First-principles data

Within r2SCAN, HfTi2AlN in Cmcm is found to have a modulus of rigidity of 115 GPa, a Young's modulus of 276 GPa, a ν of 0.20, a density of 7.10 g/cc, a B of 154 GPa and a universal anisotropy factor A_U of 0.11.
Within r2SCAN, SrRhP in P213 is found to have a modulus of rigidity of 28.7 GPa, a Young's modulus of 78.3 GPa, a ν of 0.36, a density of 5.79 g/cc, a B of 95.4 GPa and a universal anisotropy factor A_U of 1.1.